First-principles data

| formula | space group | functional | remark | excess enthalpy over a mechanical mixture of Fmmm Ti5Al3 and Fmmm Zr5Al3 [meV/atom] |
|---|---|---|---|---|
| monoclinic Zr3Ti2Al3 | C2 | rMS-RPBEl | doubtful: it includes the strain energy of another functional's geometry | -1.992 |